Calculated properties

a regular Si atom (as a self-trapping site) near the interface of HfO2/SiO2 on Si(001) (model 2) (1.6 Å into amorphous SiO2 from interface 3 (second SiO2/HfO2 interface), site bonded to 4 O) was studied in DFT-HSE06 (remark: one site in one model; shallow levels aren't counted), where its stable defect charge state q from VBM to CBM of Si equals 0.00 e.